According to hybrid DFT (HSE06), BaSbAs₂ [No. 12] has an average DOS within approximately ±0.2 eV of the Fermi level of 0.021 states/eV per atom.

At the MS2 level, TiAl3-type Pd₃In [No. 139] ((001) in-plane biaxial strain of -3%) shows an average DOS within approximately ±0.2 eV of the Fermi level of 0.563 states/eV per atom and an avg. Fermi velocity vF of 5.294 10⁵ m/s.

At the DFT (r2SCAN) level, Ba₂PtCuSb₂ [No. 187] ((0001) in-plane biaxial strain of -3%) shows an average DOS within approximately ±0.2 eV of the Fermi level of 0.293 states/eV per atom, a strain energy of 28.57 meV atom⁻¹ and a mean in-plane stress σ∥ (positive = tensile) of -5.430 GPa.

At the DFT-LDA level, TiTaGe₂Si₂ [No. 22] shows an average DOS within approximately ±0.2 eV of the Fermi level of 0.282 states/eV per atom.

According to rMS-RPBEl, UFe₄Al [No. 216] (remark: doubtful) has an average DOS within approximately ±0.2 eV of the Fermi level of 1.816 states/eV per atom, a spin polarization P close to the Fermi level of -63.43 % and a maximum atom-resolved spin moment of 1.923 μB.

According to DFT (PBEsol), Ti₃Ru₂Cu [No. 123] (+0.8% [001] uniaxial strain) has an average DOS within approximately ±0.2 eV of the Fermi level of 0.704 states/eV per atom, a strain energy of 0.324 meV atom⁻¹ and a longitudinal stress in uniaxial tension (+) or compression (−) of 1.277 GPa.

According to DFT (r2SCAN), BaPt₂As [No. 122] has an average DOS within approximately ±0.2 eV of the Fermi level of 0.276 states/eV per atom.

At the v2-sregTM level, K₃MoTe₄ [No. 217] shows an average DOS within approximately ±0.2 eV of the Fermi level of 0.442 states/eV per atom, a spin polarization P close to the Fermi level of 99.24 % and a maximum atom-resolved spin moment of 0.866 μB.